Computed values

InP (indium monophosphide) (P6_3mc), wurtzite phase, under pure shear stress on the (0001) plane in the [1-100] direction by HSE06 on r2SCAN geometries (remark: the same calculation in r2SCAN missed its lab check) => τ_ideal (est. at r2SCAN γ_peak) 6.17 GPa
N on Si's site near the interface of nitrided SiO2 on Si(001), in the silicon, 2.6 Å away from interface 1 by r2SCAN (remark: one site in one model; includes a wider rearrangement of the stack; the same calculation in HSE06 missed its lab check) => (0/-1) charge transition level above the Si VBM 0.27 eV
α-quartz silicon(IV) oxide (P3_221), Al–Ga defect pair (Al_Si–Ga_Si), charge -1, spin 1/2, about C1 symmetry, nucleus: O with 1 Al at 1.82 Å and 1 Ga at 1.90 Å, with the most spin by DD-PBE0 on HSE06 geometries => isotropic ¹⁷O HFCC -59.7 MHz, ¹⁷O anisotropic HFCC A_aniso (A∥ = A_iso + 2A_aniso) -138 MHz, oxygen-17 quadrupole coupling constant (QCC) -15.8 MHz, net unpaired spin inside the atomic Voronoi polyhedron 0.958 electrons
CoSi (cobalt monosilicide) (P2_13), B20 structure, shear on the (001) plane in the [010] direction, all other stress components relaxed to zero by PBEsol => true stress in shear at 1.4% strain 1.82 GPa, true stress in shear at 3.5% strain 4.51 GPa, true stress in shear at 7% strain 8.77 GPa, true stress in shear at 10.5% strain 12.4 GPa, true stress in shear at 14% strain 15.2 GPa, true stress in shear at 15.8% strain 15.9 GPa
OsAl (Pm-3m), vacancy-mediated migration of Cd, on the Al sublattice, in a pair with one Al vacancy by optB86b-vdW on r2SCAN geometries (remark: not checked against measurements; an upper bound; activation energies built on it missed their lab check) => 3D migration barrier 3.83 eV, maximum saddle-point energy of the dopant-moving jumps, with the lowest dopant–vacancy pair as zero 3.68 eV
AlN in the flat-layer P6_3/mmc-type hexagonal structure (planarity imposed), with Zn on 8.33% and Ti on 8.33% of cation sites, lattice-matched in plane to wurtzite (0001), biaxially strained by +3%, one SQS supercell (Al40Zn4Ti4N48) by HSE06 on r2SCAN+rVV10 geometries (remark: not checked against measurements) => highest occupied eigenvalue with the wurtzite film's set to zero (anion alignment) 0.59 eV, CBM relative to the wurtzite film's CBM (anion-aligned) 0.12 eV
a 6-atom Pt cluster on bare rutile TiO2(110), unreacted with the surface by rev-vdW-DF2 (remark: the same calculation in r2SCAN+rVV10 missed its lab check; depends on the slab's thickness) => energy difference between heaped or upright and flat-lying structures (former minus latter) -0.03 eV
gaseous ClO2F, name: fluorodioxochlorine by binary-encounter-Bethe (BEB) theory on G0W0 levels//ωB97X-D3(BJ) (remark: not checked against measurements) => Maxwellian-averaged ionization rate coefficient at an electron temperature of 2 eV 3e-17 m³/s, Maxwellian-averaged ionization rate coefficient at an electron temperature of 3 eV 4.2e-16 m³/s, Maxwellian-averaged ionization rate coefficient at an electron temperature of 5 eV 4.2e-15 m³/s, Maxwellian-averaged ionization rate coefficient at an electron temperature of 10 eV 3.1e-14 m³/s